Simulation summary

Within r2SCAN linear response, Ac2NiPdO6 (R-3) (transition: Néel) is found to have a Curie-Weiss temperature by linear response of -204 K, a magnon bandwidth by linear response of 53 meV and a magnon speed by linear response of 37.6 km/s.
tetragonal barium lead fluoride BaPb₂F₆ (No. 139) was studied in r²SCAN, where its density equals 6.79 g/cm³, its energy above competing phases equals 6 meV/atom and its cohesive energy equals 4.53 eV/atom.
orthorhombic BeO₄SiZn (No. 24) was studied in DD-r2SCANH with spin-orbit coupling, where its calculated band gap equals 7.93 eV.
rhombohedral magnesium vanadium oxide MgV₄O₅ (No. 160) was studied in r2SCAN+U, where its formation energy equals -2.26 eV/atom.
Within r2SCAN+rVV10, triclinic BrRe₃Te₄ (No. 2) is found to have a density of 9.01 g/cm³ and a cohesive energy of 4.67 eV/atom.
triclinic sodium iron sulfide NaFeS₂ (No. 1) was studied in r2SCAN+rVV10, where its net magnetic moment equals 0.00 μB/atom.
Within r2SCAN+U, hexagonal BBaFeO₄ (No. 173) is found to have a calculated band gap of 3.11 eV.
Within a fit to the RPA's screening (on r2SCAN's bands), trigonal barium lutetium hafnium oxide Ba₅Lu₂Hf₅O₁₈ (No. 143) is found to have an inverse range of the screening of 1.43 Å⁻¹.
Within r2SCAN+rVV10, CdInGaTe4 (I-4) is found to have a calculated band gap of 1.48 eV.
Within r²SCAN, BaNi4S4 (Cmmm) is found to have a density of 4.71 g/cm³, a cohesive energy of 4.44 eV/atom and a states at Fermi level of 0.626 per eV per atom.
orthorhombic F₅RbSi (No. 62) was studied in PBE0, where its volume equals 15.7 Å³/atom.
NiMn5Ga2O12 (P-1) was studied in r²SCAN, where its net magnetic moment equals 0.35 μB/atom.